Computed values

TiScP2 (#166) by r2SCAN+rVV10 => calculated energy gap 0.0 eV
GaBiO3 (#36), non-spin-polarized by HSE06 hybrid DFT => calculated energy gap 4.2 eV
Al2Cu2La (#139) by r2SCAN meta-GGA => calculated energy gap 0.0 eV
Zr2HS3Br3 (#8) by GW (G₀W₀@r2SCAN) => calculated energy gap 3.1 eV